{"formula": "Sc2CdS4", "sg": "I-4", "xc": "DFT (LDA)", "computed lowest direct bandgap [eV]": 2.613, "experiment": "Sc2CdS4 (spinel, Fd-3m): optical gap = 2.3 eV (optical absorption)"}
{"formula": "TiHfO4", "sg": "P-4m2", "xc": "GW (G₀W₀@PBE)", "computed lowest direct bandgap [eV]": 4.000}
{"formula": "Al3B3N5P", "sg": "P3m1", "xc": "DFT-PBE", "computed lowest direct bandgap [eV]": 1.345}
{"formula": "MgSr2BaGe2O8", "sg": "P-3m1", "case": "biaxial ε∥ = -3%, (0001) plane", "xc": "r²SCANh", "computed lowest direct bandgap [eV]": 5.451}